When hydrogen diffusion from below toward the Ru(10-11) surface (H coverage 1.5 nm⁻², lowest-energy subsurface site (depth ≤ 2.15 Å) → lowest-energy adsorption site, no tunneling correction) is calculated with BEEF-vdW + harmonic transition-state theory on rescaled rev-vdW-DF2 geometries and vibrations (remark: the same calculation in rev-vdW-DF2 missed its lab check), the decimal logarithm of the rate constant k in reciprocal seconds at 200 °C is 7.4, the decimal logarithm of the rate constant k in reciprocal seconds at 300 °C is 8.4 and the decimal logarithm of the rate constant k in reciprocal seconds at 400 °C is 9.1.